Computed values

Crystal & Case & Method & Remark & Oxygen K-edge photoabsorption cross section at peak 1 of 3 [Mb] & O K-edge XAS intensity at the top of peak 2 of 3 (as a cross section) [Mb] & σ$_{abs}$ at the 3rd of 3 O K-edge peaks [Mb] \\
\hline
amorphous InGaZnO4 & O atom (neighbours Ga at 1.99 Å (which has 5 O), In at 2.12 Å (6 O), In at 2.19 Å (6 O), In at 2.19 Å (6 O)), defect-free, quenched sample 6, 1 eV broadening, energy scale calibrated to ZnO's measured peak & LAK with a full core hole on r²SCAN geometries & not checked against measurements; a learned potential made the glass & 1.24 & 0.74 & 0.73 \\